Calculated properties

WN2 (Fd-3m, #227)
functional: r²SCAN shifted to the HSE06 gap
direct absorption coefficient at 589 nm: 15 per μm
ideal solar cell efficiency for a 0.5 μm thick absorber with direct absorption only: 32.8 %

AuSr2Sb (Fm-3m, #225)
functional: r²SCAN+rVV10 shifted to the HSE06 gap
direct absorption coefficient at 589 nm: 43 per μm
ideal solar cell efficiency for a 0.5 μm thick absorber with direct absorption only: 25.4 %

NbNpRb2O6 (Fm-3m, #225)
functional: r²SCAN shifted to the HSE06 gap
direct absorption coefficient at 589 nm: 0.00 per μm
ideal solar cell efficiency for a 0.5 μm thick absorber with direct absorption only: 4.5 %

Ba4As2S (Fd-3m, #227)
functional: r²SCAN+rVV10 shifted to the HSE06 gap
direct absorption coefficient at 589 nm: 0.90 per μm
ideal solar cell efficiency for a 0.5 μm thick absorber with direct absorption only: 21.9 %

VTlCs2Br6 (Fm-3m, #225)
functional: r²SCAN+U+rVV10 shifted to the HSE06 gap
direct absorption coefficient at 589 nm: 0.00 per μm
ideal solar cell efficiency for a 0.5 μm thick absorber with direct absorption only: 6.2 %

OsSmBa2O6 (Fm-3m, #225)
functional: r²SCAN shifted to the HSE06 gap
direct absorption coefficient at 589 nm: 0.00 per μm
ideal solar cell efficiency for a 0.5 μm thick absorber with direct absorption only: 6.1 %

Cu7BiO12 (Im-3, #204)
functional: r²SCAN shifted to the HSE06 gap
direct absorption coefficient at 589 nm: 49 per μm
ideal solar cell efficiency for a 0.5 μm thick absorber with direct absorption only: 21.4 %

UAlBa2S6 (Fm-3m, #225)
functional: r²SCAN shifted to the HSE06 gap
direct absorption coefficient at 589 nm: 0.94 per μm
ideal solar cell efficiency for a 0.5 μm thick absorber with direct absorption only: 16.1 %

NiScAs (F-43m, #216)
functional: r²SCAN shifted to the HSE06 gap
direct absorption coefficient at 589 nm: 28 per μm
ideal solar cell efficiency for a 0.5 μm thick absorber with direct absorption only: 9.3 %

Ca3BiP (Pm-3m)
functional: r²SCAN shifted to the HSE06 gap + spin-orbit coupling
direct absorption coefficient at 589 nm: 28 per μm
ideal solar cell efficiency for a 0.5 μm thick absorber with direct absorption only: 2.2 %

IrTlCs2I6 (Fm-3m, #225)
functional: r²SCAN+rVV10 shifted to the HSE06 gap
direct absorption coefficient at 589 nm: 0.00 per μm
ideal solar cell efficiency for a 0.5 μm thick absorber with direct absorption only: 16.1 %

CrN (Immm, #71)
functional: r²SCAN shifted to the HSE06 gap
direct absorption coefficient at 589 nm: 9.5 per μm
ideal solar cell efficiency for a 0.5 μm thick absorber with direct absorption only: 17.9 %